Computed values

| Compound | Symmetry | experiment | Theory | Remark | Formation energy [eV per atom] |
|---|---|---|---|---|---|
| Ti2ZrS3Se3 | R3 | - | LDA | doubtful: it includes the strain energy of another functional's geometry | -1.4 |
| Mg6STeSe4 | C2/m, #12 | - | PBEsol | - | -1.2 |
| TaWMo3S10 | Cm | - | r2SCAN+D3(BJ) | - | -1.1 |
| Ag2CuAu3I8 | C2, #5 | - | SevenNet-l3i5 (machine-learned potential) | - | -0.2 |
| Ru4NiAl4Ge | Cm, #8 | - | r²SCAN | - | -0.7 |
| Ag3Cu | P4/nmm, #129 | - | PET-OMAD-S (machine-learned potential) | - | 0.0 |
| MnFe3Ni2 | C2/m, #12 | - | r²SCAN | doubtful: it includes the strain energy of another functional's geometry | 0.1 |
| Ag2GeS3 | P21/c, #14 | Ag2GeS3 (Cmc21): formation enthalpy = -198 kJ/mol (298 K, EMF) | r²SCAN | - | -0.3 |
| MgHf5Ir6 | Immm, #71 | - | HSE06 | doubtful: it includes the strain energy of another functional's geometry | -1.0 |
| ScCuSSe | C2/m | - | r2SCAN+D3(BJ) | - | -1.4 |
| Ru2RhPt | P4mm, #99 | - | OFR2 | doubtful: it includes the strain energy of another functional's geometry | 0.0 |
| Ag4TeO5 | I4/m, #87 | - | PBEsol | - | -0.4 |
| BaAu2ZnIn | I-4m2, #119 | - | r²SCAN | - | -0.6 |
| RhPtNiAl3 | P4mm, #99 | - | r²SCAN | - | -0.9 |
| AuAg5Zn6 | Cmmm, #65 | - | PET-OMat-S (machine-learned potential) | - | -0.1 |
| NiAl2O4 | Fd-3m | formation enthalpy = -459.25 kcal/mol, or -2.845 eV/atom (298 K) | r2SCAN+rVV10 | - | -2.6 |
| SnCoGe | F-43m | - | HSE06 | doubtful: it includes the strain energy of another functional's geometry | 0.1 |
| Sr2Ca3Zn2 | C2/m, #12 | - | PBEsol | - | -0.1 |
| MoNi5 | F-43m | - | r²SCAN | - | 0.1 |
| WMo2Ru5 | Fmm2, #42 | - | HSE06 | - | 0.0 |
| GdBiO4 | P21/c, #14 | - | BEEF-vdW | doubtful: it includes the strain energy of another functional's geometry | -2.0 |
| Ir2Sb2SeS | P21, #4 | - | PET-OMAD-S (machine-learned potential) | - | -0.5 |
| double perovskite Ba2ScTaO6 | Fm-3m, #225 | - | rSCAN | - | -3.5 |
| Ga4N2PAs | Cm, #8 | - | MS-B86bl | doubtful: it includes the strain energy of another functional's geometry | -0.1 |